## (La, Al) co-doped Ruddlesden-Popper Sr3Ti2O7 (2 La on Sr sites and 2 Al on Ti sites per 2 formula units), lowest arrangement found, stress-free, space group P21/m, the ideal Ruddlesden-Popper cell's axes a ≤ b, single domain at 0 K and fixed strain
PBEsol results
remark: the same calculation in r2SCAN+rVV10 missed its lab check; its symmetry isn't settled
effective dielectric constant along the b axis over a ±1 MV/cm field range: 35.4
ΔP_b from 0 to 1 MV/cm (E ∥ b): 3.04 μC/cm²
energy stored per unit volume in a 1 MV/cm field parallel to b: 1.52 J/cm³

## gas-phase CH4 activation by W(CO)5 through oxidative addition to yield WH(CH3)(CO)5
ωB97X-D3(BJ) results
S(TS) − S(separated reactants) at 298 K and 1 bar on the singlet spin surface: -119.5 J/(mol K)
zero-point vibrational energy contribution to the enthalpy of activation from separated reactants along the singlet path: -5.5 kJ/mol

## amorphous In-Ga-Zn oxide (In:Ga:Zn = 3:1:1), Ga atom (bonded to 5 O; to 4 O without the defect; 2.46 Å from the defect) at an O vacancy holding two H (charge +2; as one H on metal and a hydroxyl; the missing O was bonded to 1 In and 3 Zn; nearest metals In at 2.0 Å, Zn at 2.1 Å, Zn at 2.3 Å, Zn at 2.8 Å and Zn at 3.1 Å)
LAK on r²SCAN geometries results
remark: such values missed their lab check; a learned potential made the glass
⁷¹Ga C_Q: -14.4 MHz

## Mo(110) (clean) vs. a-SiO2 (4.1 OH nm⁻²), initial uptake of bis(cyclopentadienyl)dihydridomolybdenum after the inhibitor acetylacetone (enol) (100 Pa; a full layer wherever it stays), precursor partial pressure 10 Pa
transition-state theory on optB88-vdW//r²SCAN+rVV10 (no better than guessing on published processes) results
remark: r2SCAN+rVV10 missed its lab check on sticking probabilities; first steps on ideal surfaces, not a film's selectivity; one patch of a glass that a learned potential made; the limits are for a further step that takes 1 s or no time; the slab has a lower form; this approach missed its lab check on selectivity; uptake on Mo(110) may be too high; uptake on SiO2 may be too high
lower bound on the uptake rate on Mo(110) relative to that on SiO2 at 150 °C, as log10: -40.4
lower bound on the uptake rate on Mo(110) relative to that on SiO2 at 250 °C, as log10: -32.5
orders of magnitude by which uptake on Mo(110) is faster than on SiO2 at 150 °C, upper limit: -37.5
orders of magnitude by which uptake on Mo(110) is faster than on SiO2 at 250 °C, upper limit: -30.5

## Pca2₁ HfO2 with 3.12% Ba on cation sites, compensated by vacancies on 1.56% of O sites, biaxially strained (+3%) (111) film, single Hf31BaO63 SQS, coherent polarization reversal by exchange of the polar and nonpolar spacer layers
LDA results
remark: the same calculation in r2SCAN+rVV10 missed its lab check; real films switch at far lower fields
forward-switching intrinsic E_c, from the steepest gradient of the energy–polarization path: 14.9 MV/cm
intrinsic coercive field from the maximum slope of the switching path, backward: 14.2 MV/cm

## Pca2₁ Hf0.5Zr0.5O2 with 12.5% Al on cation sites, compensated by vacancies on 3.12% of O sites, zero pressure, one Hf14Zr14Al4O62 SQS
PBEsol results
remark: not checked against measurements; a more distorted form of the stress-free polar phase is lower; uncertain, as one strain is very soft
B_H: 167 GPa
G_H: 56 GPa

## amorphous gallium-zinc oxide (5:1 Ga:Zn), Ga atom (bonded to 5 O at 1.86 to 2.10 Å), pristine structure from quench run 2
r2SCAN results
remark: such values missed their lab check; a learned potential made the glass
⁷¹Ga C_Q: -16.1 MHz
quadrupolar asymmetry parameter η_Q: 0.54

## rock-salt magnesium monoxide, H-H pair (H_i–H_i), charge +1, spin 1/2, about D2h symmetry, nucleus: Mg with 2 H at 1.91 Å and 4 O at 1.95 to 2.07 Å, 2.51 Å from the atom with the most spin, mean of 2 alike
HSE06 results
remark: this charge is never the stable one; the isotropic part lacks core polarization
²⁵Mg isotropic hyperfine coupling constant: -18.5 MHz
b(²⁵Mg) = (A∥ − a)/2: -1.78 MHz

## gas-phase dissociation SiF(NMe2)3⁺ → SiF(NMe2)2⁺ + NMe2
ωB97M-V//ωB97X-D3(BJ) results
remark: not checked against measurements
E_diss at 0 K: 2.55 eV

## cyclo[CCCCHCHCH]* on Rh(211)
rev-vdW-DF2 results
net Bader charge of the adsorbate: -0.47 e
ΔΦ upon adsorption (1 adsorbate per 1.07 nm²): -0.49 eV
upper end of the adsorbate's harmonic vibrational spectrum: 3091 cm⁻¹

## amorphous multicomponent oxide with In, Ga and Zn cations in a mole ratio of 1:3:6, Zn atom (bonded to 4 O; 3.13 Å from the defect) at interstitial H (charge -1; as H on metal; nearest metals Zn at 1.6 Å, Zn at 1.7 Å, Zn at 2.7 Å, Zn at 3.0 Å and Zn at 3.0 Å)
r2SCAN results
remark: such values missed their lab check; a learned potential made the glass; usually not the lowest form at this charge
zinc-67 quadrupolar coupling C_Q: 12.3 MHz
quadrupolar asymmetry parameter η_Q: 0.30

## monoclinic hafnium dioxide [P2_1/c, no. 14], migration of the Nb_Hf–V_Hf pair, path: the lowest for long-range travel along one line, charge -3
r2SCAN results
remark: a rival form or path lies close; not checked against measurements
migration barrier at a hydrostatic volumetric strain of -1.5%: 3.354 eV
migration barrier at a hydrostatic volumetric strain of +1.5%: 3.152 eV
migration barrier E_m (ε_biaxial = -2%, (001) plane): 3.300 eV
migration barrier E_m (ε_biaxial = +2%, (001) plane): 3.276 eV
migration energy at -1% strain under uniaxial stress along [100]: 3.337 eV
migration energy at +1% strain under uniaxial stress along [100]: 3.181 eV